Relaxed structures from a DFT study of interstitial C near the interface of Al2O3 on 4H-SiC(0001)

They can include metastable forms and reference structures, such as a clean host or a free molecule. Learned potentials proposed many of the starting structures, and made any amorphous part.

A periodic cell (Al50C76H4O81Si75, charge -2), relaxed in r2SCAN:
286
Lattice="11.0974 0 0 -0.4268 11.0892 0 0.2194 0.2714 24.2736" pbc="T T T"
C 8.171 0.79 0.115
C 10.322 3.079 0.222
C 7.311 3.745 0.201
C 4.278 4.436 0.171
C 6.475 6.654 0.216
C 0.428 8.207 0.198
C 5.571 9.624 0.172
C 0.05 0.089 0.289
C 5.171 1.518 0.31
C 3.425 7.517 0.3
C 8.662 8.909 0.272
C 2.584 10.477 0.284
C 2.207 2.334 0.371
C 1.287 5.238 0.372
C 9.455 5.981 0.418
Si 6.478 0.262 0.798
Si 8.601 2.519 0.785
Si 5.606 3.272 0.839
Si 4.734 6.189 0.773
Si 6.879 8.4 0.792
Si 0.454 1.839 0.884
Si 7.727 5.451 0.896
Si 1.695 7.02 0.871
Si 3.917 9.211 0.914
Si 0.868 9.897 0.88
Si 8.994 10.681 0.855
Si 3.488 1.074 0.979
Si 2.633 4.057 0.995
Si 10.701 4.745 1.05
Si 9.909 7.701 0.99
C 6.469 0.305 2.716
C 8.601 2.532 2.716
C 5.606 3.28 2.741
C 4.736 6.233 2.708
C 6.904 8.446 2.71
C 9.024 10.678 2.749
C 3.475 1.07 2.819
C 0.492 1.816 2.773
C 2.62 4.038 2.839
C 7.734 5.482 2.78
C 1.749 6.98 2.776
C 9.883 7.716 2.84
C 3.89 9.215 2.783
C 0.915 9.935 2.771
C 10.719 4.756 2.877
Si 1.758 0.571 3.416
Si 9.869 1.315 3.392
Si 6.894 2.04 3.362
Si 3.917 2.802 3.43
Si 8.999 4.248 3.43
Si 6.022 5.008 3.391
Si 3.046 5.774 3.423
Si 8.163 7.216 3.411
Si 5.187 7.958 3.367
Si 2.186 8.703 3.422
Si 10.3 9.453 3.421
Si 7.317 10.173 3.375
Si 4.346 10.921 3.415
Si 0.913 3.528 3.458
Si 0.063 6.495 3.471
C 1.767 0.582 5.295
C 9.875 1.324 5.285
C 6.891 2.051 5.264
C 3.915 2.798 5.304
C 0.921 3.539 5.324
C 9.017 4.268 5.309
C 6.033 5.018 5.283
C 3.049 5.769 5.312
C 0.066 6.502 5.341
C 8.17 7.233 5.299
C 5.186 7.966 5.271
C 2.191 8.71 5.311
C 10.304 9.464 5.301
C 7.316 10.182 5.268
C 4.335 10.923 5.293
Si 6.469 0.327 5.911
Si 3.481 1.068 5.922
Si 0.487 1.815 5.928
Si 8.588 2.548 5.927
Si 5.625 3.293 5.921
Si 2.636 4.034 5.936
Si 7.745 5.51 5.932
Si 4.761 6.249 5.935
Si 6.89 8.465 5.926
Si 3.906 9.195 5.933
Si 0.912 9.949 5.941
Si 9.017 10.686 5.923
Si 10.73 4.773 5.95
Si 1.768 6.993 5.982
Si 9.877 7.742 5.954
C 6.464 0.332 7.783
C 3.487 1.069 7.79
C 0.49 1.831 7.793
C 8.586 2.559 7.807
C 5.633 3.302 7.802
C 2.646 4.025 7.803
C 10.737 4.784 7.819
C 7.767 5.524 7.806
C 4.772 6.247 7.814
C 9.889 7.761 7.821
C 6.891 8.475 7.801
C 3.905 9.197 7.817
C 0.913 9.964 7.808
C 9.013 10.696 7.797
C 1.771 6.988 7.873
Si 11.148 0.111 8.427
Si 8.155 0.829 8.437
Si 5.198 1.572 8.419
Si 2.21 2.297 8.426
Si 10.296 3.061 8.432
Si 7.331 3.819 8.465
Si 4.349 4.521 8.456
Si 1.36 5.236 8.465
Si 9.475 6.05 8.469
Si 6.489 6.747 8.45
Si 3.493 7.471 8.488
Si 0.49 8.262 8.531
Si 8.593 8.971 8.486
Si 5.612 9.7 8.46
Si 2.621 10.437 8.452
C 11.105 0.2 10.281
C 8.128 0.844 10.323
C 5.203 1.589 10.281
C 2.222 2.253 10.312
C 10.27 3.091 10.299
C 1.393 5.103 10.324
C 9.519 6.088 10.336
C 6.527 6.745 10.313
C 5.588 9.712 10.34
C 2.633 10.45 10.332
C 7.339 3.849 10.382
C 4.356 4.502 10.357
C 3.547 7.44 10.367
C 0.356 8.551 10.358
C 8.55 8.994 10.358
Si 3.523 1.056 10.91
Si 0.46 1.874 10.874
Si 8.576 2.559 10.888
Si 8.996 10.712 10.904
Si 6.429 0.341 10.974
Si 5.638 3.289 10.959
Si 2.669 3.92 10.965
Si 10.734 4.81 10.957
Si 7.837 5.604 11.027
Si 4.862 6.234 10.962
Si 6.862 8.482 10.99
Si 3.892 9.198 10.99
Si 0.89 10.156 10.978
Si 2.022 6.64 11.113
Si 9.946 7.792 11.098
C 0.766 7.707 11.621
H 0.473 1.868 12.348
H 4.955 6.184 12.435
O 10.591 4.685 12.541
O 6.274 0.47 12.623
O 3.66 1.09 12.573
O 8.454 2.482 12.555
O 5.582 3.151 12.621
O 2.756 3.737 12.633
O 2.432 6.203 12.639
O 6.771 8.313 12.59
O 3.965 9.365 12.593
O 0.848 10.364 12.605
O 9.047 10.811 12.555
O 7.99 5.741 12.671
O 9.491 8.063 12.702
Al 1.503 7.763 13.468
Al 4.316 10.857 13.51
Al 3.893 2.677 13.585
Al 9.32 4.119 13.629
Al 7.968 7.487 13.561
Al 6.871 2.283 13.693
Al 9.546 1.094 13.771
Al 9.946 9.528 13.763
Al 2.601 5.135 14.006
O 10.284 2.655 14.165
Al 1.202 11.139 14.199
O 10.454 11.17 14.488
O 7.963 1.037 14.636
O 2.052 1.766 14.608
O 5.088 1.759 14.61
O 7.693 3.757 14.572
O 0.291 8.591 14.602
O 2.817 10.412 14.62
O 8.469 9.062 14.691
O 3.943 4.218 14.768
O 2.592 6.898 14.772
O 1.234 4.459 15.03
O 9.739 5.229 15.043
Al 0.673 2.745 15.054
O 7.602 6.825 15.245
O 5.223 10.365 15.175
Al 7.943 5.122 15.688
Al 6.725 11.119 15.785
Al 0.103 5.456 15.993
Al 3.752 9.604 15.971
Al 4.737 1.25 16.252
Al 8.074 8.378 16.264
Al 4.4 4.304 16.452
Al 2.742 7.117 16.49
Al 0.308 8.627 16.451
O 10.964 2.311 16.649
O 0.482 10.496 16.623
O 0.859 6.88 16.677
O 2.248 8.843 16.73
O 6.173 4.339 16.788
O 4.451 7.925 16.808
O 6.391 1.335 16.897
O 7.356 9.998 16.98
O 4.009 2.667 17.116
O 9.658 8.414 17.132
O 3.504 11.023 17.115
O 8.837 5.005 17.305
O 3.193 5.464 17.259
Al 0.186 0.775 17.448
O 0.301 4.65 17.642
Al 6.828 2.903 17.669
Al 10.016 3.5 17.749
O 7.244 7.4 17.725
Al 1.859 10.336 17.804
O 8.503 2.56 18.063
Al 5.567 7.732 18.171
O 1.783 1.001 18.323
Al 8.604 6.417 18.342
Al 1.838 5.101 18.409
Al 3.211 2.009 18.541
O 9.617 11.204 18.548
O 0.548 9.006 18.68
Al 7.092 10.27 18.73
Al 9.879 8.997 18.938
O 5.523 9.411 18.908
O 2.338 3.477 19.177
O 10.547 2.654 19.302
O 2.683 9.886 19.298
Al 9.134 1.435 19.4
O 6.148 3.408 19.355
O 9.788 7.178 19.399
O 4.544 1.149 19.498
O 5.319 6.409 19.501
O 7.326 0.778 19.59
O 8.183 9.258 19.629
Al 4.266 10.434 19.609
O 1.679 6.368 19.672
O 8.101 5.469 19.767
Al 6.443 5.067 19.927
Al 1.74 8.386 19.854
Al 0.97 2.805 20.108
Al 5.908 1.994 20.441
O 3.301 8.05 20.673
Al 9.422 6.258 20.91
O 1.513 1.335 21.021
Al 4.417 6.851 21.041
O 10.19 9.652 20.991
O 9.608 1.103 21.203
O 0.698 4.149 21.206
Al 1.516 5.787 21.416
Al 8.502 9.158 21.418
O 4.488 10.279 21.394
O 1.351 9.144 21.536
Al 10.732 11.306 21.483
O 4.434 2.532 21.613
O 3.427 5.432 21.602
O 11.029 6.845 21.708
O 8.282 7.365 21.722
O 7.205 2.318 21.792
O 6.43 5.117 21.778
O 5.716 7.845 21.834
O 9.255 4.674 22.009
Al 3.014 9.321 22.044
O 7.246 10.329 21.973
Al 2.979 1.433 22.11
Al 8.251 0.915 22.376
Al 7.658 3.937 22.506
Al -0.024 8.529 22.51
Al 5.72 9.57 22.473
Al 3.956 4.042 22.616
Al 6.871 6.76 22.562
Al 10.851 4.196 22.735
O 2.779 10.967 23.034
O 0.398 0.376 23.137
O 9.345 9.141 23.133
O 2.603 2.814 23.167
O 1.224 5.271 23.218
O 3.543 8.072 23.153
H 5.364 1.781 23.49
H 9.73 6.303 23.605

A periodic cell (Al50C76H4O81Si75, charge -2), relaxed in r2SCAN:
286
Lattice="11.0974 0 0 -0.4268 11.0892 0 0.2194 0.2714 24.2736" pbc="T T T"
C 8.164 0.797 0.11
C 10.312 3.083 0.212
C 7.302 3.751 0.197
C 4.271 4.442 0.157
C 6.471 6.662 0.206
C 0.423 8.213 0.183
C 5.572 9.631 0.163
C 0.043 0.094 0.279
C 5.162 1.523 0.296
C 3.422 7.516 0.274
C 8.659 8.918 0.252
C 2.576 10.477 0.264
C 2.198 2.34 0.357
C 1.281 5.244 0.366
C 9.446 5.987 0.403
Si 6.469 0.271 0.794
Si 8.591 2.524 0.782
Si 5.597 3.278 0.832
Si 4.729 6.194 0.76
Si 6.877 8.406 0.785
Si 8.986 10.688 0.849
Si 0.444 1.845 0.873
Si 7.717 5.458 0.889
Si 1.691 7.026 0.854
Si 3.912 9.214 0.892
Si 0.859 9.904 0.867
Si 3.477 1.077 0.964
Si 2.625 4.062 0.985
Si 10.691 4.751 1.04
Si 9.9 7.708 0.973
C 6.454 0.316 2.706
C 8.584 2.537 2.702
C 5.594 3.289 2.727
C 4.724 6.243 2.686
C 1.737 6.991 2.748
C 6.891 8.456 2.698
C 0.899 9.947 2.749
C 9.008 10.688 2.738
C 3.459 1.075 2.799
C 0.477 1.822 2.755
C 2.607 4.043 2.82
C 7.715 5.493 2.765
C 9.865 7.727 2.818
C 3.88 9.225 2.755
C 10.699 4.762 2.858
Si 1.742 0.582 3.405
Si 9.855 1.327 3.385
Si 6.879 2.05 3.358
Si 3.906 2.807 3.412
Si 0.896 3.533 3.438
Si 8.973 4.255 3.411
Si 6.003 5.018 3.383
Si 3.034 5.783 3.397
Si 0.046 6.505 3.44
Si 8.147 7.224 3.399
Si 5.171 7.967 3.351
Si 2.174 8.72 3.389
Si 10.286 9.462 3.404
Si 7.301 10.184 3.366
Si 4.329 10.932 3.403
C 1.746 0.596 5.283
C 9.857 1.34 5.276
C 6.87 2.066 5.26
C 3.903 2.803 5.273
C 0.898 3.548 5.293
C 8.975 4.277 5.274
C 6.003 5.032 5.275
C 3.03 5.781 5.272
C 0.043 6.512 5.296
C 8.146 7.242 5.285
C 5.163 7.979 5.252
C 2.179 8.737 5.261
C 10.286 9.474 5.28
C 7.295 10.196 5.256
C 4.313 10.941 5.281
Si 6.446 0.343 5.903
Si 3.457 1.091 5.919
Si 0.472 1.834 5.927
Si 8.568 2.564 5.926
Si 5.599 3.308 5.923
Si 2.622 4.037 5.894
Si 10.685 4.778 5.896
Si 7.713 5.518 5.927
Si 4.727 6.263 5.927
Si 1.753 7.021 5.909
Si 9.86 7.745 5.922
Si 6.864 8.476 5.908
Si 3.885 9.214 5.911
Si 0.898 9.958 5.915
Si 8.999 10.702 5.902
C 2.629 4.042 7.727
C 10.674 4.793 7.724
C 6.437 0.352 7.779
C 3.451 1.107 7.793
C 0.475 1.846 7.794
C 8.567 2.577 7.808
C 5.599 3.325 7.809
C 7.72 5.537 7.804
C 4.723 6.274 7.81
C 1.751 7.039 7.756
C 9.862 7.761 7.788
C 6.859 8.488 7.785
C 3.88 9.222 7.795
C 0.896 9.963 7.787
C 8.993 10.71 7.773
Si 1.315 5.282 8.306
Si 11.136 0.116 8.396
Si 8.137 0.849 8.42
Si 5.162 1.596 8.418
Si 10.296 3.087 8.445
Si 9.447 6.034 8.44
Si 8.571 8.978 8.422
Si 5.585 9.719 8.437
Si 2.601 10.47 8.418
Si 2.176 2.368 8.467
Si 7.303 3.828 8.474
Si 4.284 4.547 8.458
Si 6.436 6.762 8.451
Si 3.43 7.495 8.466
Si 0.476 8.228 8.455
C 1.235 4.91 9.965
C 8.113 0.832 10.306
C 5.168 1.601 10.289
C 10.249 3.02 10.316
C 9.463 6.068 10.306
C 6.438 6.77 10.318
C 8.56 8.986 10.294
C 5.579 9.73 10.339
C 2.6 10.47 10.303
C 10.691 11.193 10.257
C 2.196 2.3 10.387
C 7.309 3.846 10.408
C 4.281 4.54 10.37
C 3.435 7.514 10.365
C 0.478 8.259 10.355
Si 6.417 0.363 10.943
Si 3.472 1.091 10.931
Si 0.456 1.825 10.882
Si 8.571 2.549 10.908
Si 5.593 3.32 10.947
Si 3.878 9.246 10.926
Si 0.874 10.01 10.883
Si 8.988 10.699 10.863
Si 2.53 4.089 11.029
Si 10.718 4.793 11.004
Si 7.774 5.622 11.041
Si 4.729 6.274 10.957
Si 9.862 7.772 10.951
Si 6.854 8.486 10.975
Si 1.764 7.138 11.23
C 1.317 5.442 11.449
H 0.443 1.726 12.359
O 9.999 4.578 12.431
H 4.73 6.262 12.445
O 0.851 10.097 12.547
O 9.082 10.741 12.512
O 6.291 0.47 12.606
O 3.663 1.104 12.602
O 8.443 2.321 12.581
O 5.641 3.119 12.632
O 7.754 5.911 12.648
O 9.723 7.97 12.614
O 6.875 8.463 12.583
O 3.794 9.49 12.58
O 2.926 3.775 12.737
O 1.923 7.572 12.77
Al 2.061 9.087 13.448
Al 4.077 2.68 13.539
Al 8.014 7.484 13.523
Al 4.371 10.96 13.545
Al 6.915 2.18 13.643
Al 9.512 1.022 13.727
Al 10.06 9.497 13.669
Al 9.289 3.918 13.777
Al 2.722 4.977 14.099
O 10.316 2.541 14.195
O 10.323 11.123 14.529
O 7.949 0.969 14.635
O 5.075 1.568 14.594
O 7.665 3.686 14.602
O 8.635 8.921 14.625
O 2.779 10.235 14.649
O 0.518 9.02 14.71
O 3.181 6.488 14.808
O 4.012 3.954 14.885
Al 0.956 10.961 14.913
O 1.973 1.536 14.98
O 1.265 4.357 15.01
Al 0.678 2.662 15.118
O 9.746 5.09 15.102
O 5.258 10.256 15.139
O 7.644 6.799 15.256
Al 7.917 5.094 15.713
Al 6.693 11.103 15.797
Al 0.158 5.401 15.928
Al 3.873 9.531 16.05
Al 8.152 8.348 16.225
Al 4.701 1.319 16.298
O 0.954 6.864 16.418
Al 2.864 7.025 16.394
Al 4.437 4.33 16.518
Al 0.396 8.587 16.502
O 10.948 2.343 16.712
O 0.565 10.599 16.678
O 6.223 4.357 16.816
O 4.535 7.929 16.838
O 2.32 8.789 16.772
O 6.383 1.337 16.891
O 7.406 9.985 16.947
O 9.735 8.429 17.118
O 3.53 11.009 17.068
O 4.078 2.698 17.241
O 8.834 4.998 17.338
O 3.24 5.452 17.363
Al 0.249 0.879 17.589
O 0.326 4.712 17.65
Al 6.845 2.895 17.69
O 7.303 7.415 17.734
Al 10.017 3.55 17.766
Al 1.945 10.355 17.838
O 8.52 2.565 18.088
Al 5.63 7.725 18.201
O 1.864 1.024 18.386
Al 8.629 6.413 18.358
Al 1.863 5.106 18.457
O 0.606 8.989 18.624
O 9.681 11.2 18.595
Al 3.26 2.055 18.651
Al 7.134 10.263 18.706
Al 9.923 9.004 18.941
O 5.564 9.421 18.906
O 2.348 3.501 19.245
O 10.587 2.638 19.289
O 2.713 9.927 19.338
Al 9.144 1.434 19.409
O 6.166 3.406 19.37
O 9.822 7.183 19.398
O 4.592 1.131 19.52
O 5.363 6.408 19.513
O 7.361 0.766 19.57
O 8.222 9.261 19.615
O 1.679 6.399 19.692
Al 4.318 10.416 19.656
O 8.128 5.471 19.782
Al 1.794 8.364 19.831
Al 6.47 5.065 19.938
Al 0.971 2.825 20.152
Al 5.926 1.999 20.462
O 3.387 8.078 20.609
Al 9.433 6.262 20.917
O 1.511 1.346 21.033
O 10.227 9.66 20.971
Al 4.443 6.852 21.054
O 9.611 1.124 21.206
O 0.667 4.182 21.203
Al 1.505 5.807 21.437
Al 8.525 9.165 21.408
O 4.52 10.287 21.423
O 1.383 9.059 21.51
Al 10.725 11.323 21.479
O 4.426 2.541 21.6
O 3.423 5.445 21.592
O 11.014 6.837 21.726
O 8.291 7.375 21.709
O 7.208 2.316 21.792
O 6.436 5.122 21.779
O 5.74 7.855 21.834
O 9.243 4.679 22.012
Al 3.035 9.313 22.025
O 7.267 10.335 21.958
Al 2.98 1.435 22.117
Al 8.258 0.918 22.385
Al 7.654 3.939 22.515
Al -0.011 8.527 22.507
Al 5.753 9.57 22.483
Al 3.946 4.052 22.611
Al 6.889 6.766 22.562
Al 10.834 4.216 22.743
O 2.758 10.956 23.008
O 0.391 0.368 23.128
O 3.541 8.041 23.117
O 9.354 9.153 23.113
O 2.594 2.823 23.151
O 1.226 5.269 23.213
H 5.361 1.785 23.476
H 9.715 6.312 23.59

A periodic cell (Al50C76H4O81Si75, charge -1, net moment 1 μB), relaxed in r2SCAN:
286
Lattice="11.0974 0 0 -0.4268 11.0892 0 0.2194 0.2714 24.2736" pbc="T T T"
C 8.169 0.784 0.114
C 10.315 3.066 0.208
C 7.306 3.733 0.206
C 4.273 4.424 0.164
C 6.476 6.643 0.215
C 0.428 8.194 0.192
C 5.576 9.616 0.168
C 0.047 0.077 0.281
C 5.168 1.504 0.298
C 3.421 7.497 0.26
C 8.666 8.901 0.253
C 2.577 10.462 0.272
C 2.203 2.322 0.361
C 1.282 5.222 0.365
C 9.45 5.966 0.411
Si 6.476 0.253 0.798
Si 8.597 2.508 0.787
Si 5.601 3.257 0.834
Si 4.732 6.176 0.757
Si 6.881 8.389 0.784
Si 8.99 10.671 0.849
Si 0.447 1.828 0.872
Si 7.723 5.436 0.895
Si 1.694 7.002 0.854
Si 3.915 9.193 0.888
Si 0.862 9.884 0.873
Si 3.486 1.06 0.964
Si 2.628 4.041 0.99
Si 10.695 4.727 1.041
Si 9.904 7.686 0.976
C 6.463 0.286 2.715
C 8.594 2.511 2.717
C 5.598 3.26 2.736
C 4.731 6.216 2.69
C 6.898 8.431 2.699
C 9.014 10.66 2.742
C 3.472 1.051 2.802
C 0.481 1.8 2.759
C 2.611 4.014 2.83
C 7.726 5.46 2.775
C 1.744 6.957 2.754
C 9.872 7.696 2.823
C 3.884 9.193 2.758
C 0.907 9.919 2.758
C 10.708 4.731 2.867
Si 1.753 0.562 3.39
Si 9.863 1.292 3.391
Si 6.886 2.018 3.36
Si 3.909 2.781 3.423
Si 8.99 4.225 3.428
Si 6.012 4.988 3.381
Si 3.043 5.749 3.399
Si 0.052 6.468 3.445
Si 8.149 7.194 3.394
Si 5.18 7.938 3.354
Si 2.181 8.681 3.396
Si 10.29 9.432 3.404
Si 7.311 10.152 3.374
Si 4.337 10.899 3.403
Si 0.903 3.506 3.452
C 1.764 0.58 5.258
C 9.869 1.292 5.291
C 6.88 2.022 5.266
C 3.903 2.775 5.299
C 0.907 3.512 5.324
C 9.003 4.238 5.311
C 6.016 4.992 5.275
C 3.046 5.734 5.28
C 0.05 6.464 5.309
C 8.146 7.202 5.274
C 5.175 7.943 5.263
C 2.184 8.681 5.279
C 10.295 9.433 5.28
C 7.31 10.155 5.273
C 4.323 10.897 5.289
Si 6.458 0.295 5.911
Si 3.47 1.049 5.913
Si 0.481 1.786 5.932
Si 8.579 2.514 5.927
Si 5.611 3.267 5.912
Si 2.621 4.01 5.93
Si 10.716 4.745 5.947
Si 7.723 5.482 5.919
Si 4.743 6.225 5.923
Si 1.762 6.947 5.92
Si 9.854 7.698 5.904
Si 6.881 8.434 5.923
Si 3.889 9.168 5.92
Si 0.915 9.952 5.873
Si 9.017 10.65 5.927
C 0.932 9.995 7.701
C 6.451 0.291 7.794
C 3.48 1.054 7.79
C 0.484 1.793 7.812
C 8.576 2.513 7.813
C 5.619 3.272 7.795
C 2.623 4.003 7.809
C 10.714 4.742 7.829
C 7.732 5.488 7.797
C 4.736 6.23 7.812
C 1.748 6.933 7.781
C 9.866 7.695 7.758
C 6.889 8.437 7.814
C 3.885 9.165 7.815
C 9.018 10.647 7.819
Si 0.499 8.277 8.297
Si 8.15 0.777 8.441
Si 5.186 1.543 8.416
Si 2.203 2.276 8.437
Si 10.288 3.012 8.437
Si 7.318 3.777 8.447
Si 4.33 4.497 8.433
Si 9.439 6.003 8.445
Si 6.452 6.711 8.446
Si 2.611 10.417 8.434
Si 10.738 11.14 8.436
Si 1.333 5.226 8.455
Si 3.418 7.448 8.47
Si 8.622 8.908 8.477
Si 5.596 9.652 8.453
C 0.578 8.614 9.972
C 11.147 0.14 10.333
C 8.128 0.765 10.338
C 5.209 1.563 10.289
C 2.223 2.257 10.347
C 10.259 3.015 10.318
C 4.34 4.476 10.333
C 9.395 5.965 10.318
C 6.456 6.7 10.327
C 2.68 10.493 10.341
C 7.32 3.779 10.365
C 1.35 5.106 10.361
C 3.428 7.414 10.38
C 8.587 8.904 10.385
C 5.571 9.646 10.354
Si 0.478 1.829 10.91
Si 8.558 2.493 10.893
Si 5.637 3.261 10.913
Si 10.673 4.737 10.937
Si 4.772 6.209 10.947
Si 3.849 9.156 10.944
Si 0.961 10.059 10.913
Si 9.026 10.647 10.915
Si 6.411 0.281 10.971
Si 3.536 1.082 10.953
Si 2.653 3.944 10.952
Si 7.74 5.514 11.029
C 0.382 7.672 11.025
Si 6.839 8.421 11.005
Si 1.841 6.709 11.134
Si 9.725 7.606 11.182
H 0.525 1.802 12.388
H 4.784 6.155 12.436
O 10.551 4.708 12.529
O 6.186 0.319 12.607
O 3.667 1.149 12.642
O 8.443 2.425 12.566
O 5.639 3.182 12.592
O 2.814 3.939 12.64
O 6.754 8.283 12.611
O 3.744 9.228 12.61
O 0.974 9.745 12.561
O 9.054 10.725 12.559
O 7.897 5.701 12.668
O 2.079 6.639 12.767
O 9.498 7.872 12.823
Al 4.053 2.879 13.537
Al 4.255 10.799 13.464
Al 7.91 7.427 13.614
Al 9.54 1.069 13.741
Al 9.365 4.111 13.673
Al 2.064 8.485 13.655
Al 6.909 2.36 13.758
Al 9.969 9.439 13.78
Al 2.63 5.397 13.987
O 10.33 2.629 14.138
O 10.395 11.11 14.46
O 7.95 1.037 14.617
O 5.159 1.952 14.645
O 7.746 3.767 14.598
O 2.72 10.105 14.609
O 3.982 4.383 14.743
O 0.427 8.801 14.746
O 8.467 9.026 14.702
O 2.932 7.134 14.811
Al 1.042 10.964 14.804
O 1.989 1.597 14.876
O 1.302 4.52 14.988
Al 0.717 2.773 15.054
O 9.769 5.218 15.075
O 5.15 10.45 15.14
O 7.585 6.803 15.293
Al 7.949 5.118 15.746
Al 6.699 11.147 15.775
Al 0.159 5.477 15.973
Al 3.815 9.597 16.065
Al 4.747 1.358 16.241
Al 8.084 8.394 16.292
Al 4.453 4.388 16.435
Al 2.841 7.172 16.541
O 10.95 2.392 16.639
O 0.96 6.897 16.617
Al 0.357 8.622 16.593
O 0.57 10.639 16.606
O 6.239 4.372 16.773
O 6.399 1.362 16.901
O 4.529 8.016 16.886
O 2.301 8.883 16.88
O 7.327 10.021 16.967
O 3.474 11.109 17.033
O 4.051 2.763 17.13
O 9.681 8.458 17.152
O 8.878 5.055 17.337
O 3.255 5.526 17.287
Al 0.223 0.916 17.514
O 0.347 4.705 17.643
Al 6.844 2.926 17.694
Al 10.035 3.57 17.753
O 7.274 7.443 17.762
Al 1.912 10.444 17.846
O 8.525 2.613 18.075
O 1.825 1.101 18.347
Al 5.614 7.784 18.26
Al 1.878 5.157 18.424
Al 8.633 6.463 18.372
O 9.658 11.236 18.542
Al 3.267 2.102 18.565
O 0.563 9.055 18.625
Al 7.095 10.326 18.727
O 5.533 9.48 18.946
Al 9.889 9.067 18.979
O 2.378 3.546 19.204
O 10.604 2.651 19.257
Al 9.151 1.472 19.397
O 6.156 3.451 19.359
O 9.81 7.233 19.424
O 2.659 10.026 19.368
O 4.588 1.186 19.478
O 5.346 6.449 19.541
O 7.355 0.831 19.575
O 8.183 9.309 19.623
O 1.691 6.435 19.681
Al 4.279 10.47 19.681
O 8.122 5.5 19.778
Al 1.773 8.421 19.827
Al 6.462 5.105 19.951
Al 1.002 2.835 20.106
Al 5.921 2.038 20.452
O 3.388 8.142 20.579
Al 9.427 6.279 20.927
O 10.207 9.695 20.946
O 1.515 1.361 21.024
Al 4.412 6.9 21.083
O 9.615 1.156 21.196
O 0.681 4.179 21.182
Al 1.5 5.811 21.427
Al 8.517 9.185 21.414
O 4.506 10.335 21.443
Al 11.152 0.258 21.477
O 1.365 9.068 21.517
O 4.425 2.554 21.6
O 3.414 5.47 21.601
O 11.016 6.839 21.73
O 8.28 7.393 21.713
O 7.204 2.34 21.794
O 6.44 5.141 21.789
O 5.731 7.885 21.851
O 9.249 4.685 22.011
Al 3.02 9.334 22.034
O 7.268 10.362 21.963
Al 2.98 1.441 22.112
Al 8.26 0.944 22.379
Al 7.657 3.954 22.52
Al -0.01 8.517 22.524
Al 5.753 9.603 22.483
Al 3.937 4.061 22.611
Al 6.881 6.784 22.567
Al 10.843 4.195 22.728
O 2.738 10.959 23.018
O 0.381 0.356 23.129
O 3.517 8.024 23.099
O 9.364 9.149 23.11
O 2.594 2.82 23.157
O 1.223 5.254 23.21
H 5.371 1.769 23.478
H 9.721 6.284 23.597
